Calculated properties

With r²SCAN+rVV10, we obtain for the BaMgF4(010) (Cmc21)/BaSnO3(100) (Pm-3m) interface, lattice match 3 an interface separation energy of 1.14 J m⁻², a minimum distance across the interface d_min of 2.08 Å and an interface dipole (ID) of 0.897 eV. With r²SCAN+rVV10, we obtain for the Cu(100) (Fm-3m)/CoF2(100) (P42/mnm) interface a minimum distance across the interface d_min of 2.02 Å and an interface dipole (ID) of -0.998 eV. With HSE06 + spin-orbit coupling, we obtain for the In0.9375Al0.0625As0.875Sb0.125/In0.8125Al0.125Ga0.0625As0.75Sb0.25 interface grown on GaSb(001) a ΔEc (In0.8125Al0.125Ga0.0625As0.75Sb0.25 relative to In0.9375Al0.0625As0.875Sb0.125) of 0.143 eV, a ΔEv (In0.9375Al0.0625As0.875Sb0.125 relative to In0.8125Al0.125Ga0.0625As0.75Sb0.25) of -0.0759 eV, a calculated energy gap of In0.9375Al0.0625As0.875Sb0.125 of 0.250 eV and a calculated energy gap of In0.8125Al0.125Ga0.0625As0.75Sb0.25 of 0.317 eV. With r²SCAN+rVV10, we obtain for 1L-MoO3/1L-HfSSe (remark: unreliable, as it has next to no gap) an interlayer adhesion energy of 9.98 meV/Å^2 and an interlayer spacing of 3.00 Å. Calculations on the ZrO2(101) (P42/nmc)/MgGeN2(100) (Pna21) interface, lattice match 2 with r²SCAN+rVV10 yield an interface separation energy of 1.81 J m⁻², a minimum distance across the interface d_min of 1.80 Å and an interface dipole (ID) of -0.0895 eV. Calculations on the Mo3Te4(11-20) (R-3)/Sb2Se3(100) (Pnma) interface with r²SCAN+rVV10 yield a minimum distance across the interface d_min of 2.81 Å and an interface dipole (ID) of 0.471 eV. Calculations on the RbPrSe2(10-14) (R-3m)/CuBS2(101) (I-42d) heterojunction, lattice match 2 with r²SCAN+rVV10 with HSE06 band edges (remark: 4f levels left out) yield a ΔEv (RbPrSe2 relative to CuBS2) of -0.641 eV and a ΔEc (RbPrSe2 relative to CuBS2) of -0.863 eV. With r²SCAN with HSE06 band edges, we obtain for Nb on InGaP2(001) (remark: this method failed a lab check: a barrier's change between two contacts on one III–V crystal; this method failed a lab check: a barrier's change between two nitrides or other such compounds on Si or Ge) an n-type Schottky barrier of 0.849 eV and a p-type Schottky barrier of 0.885 eV.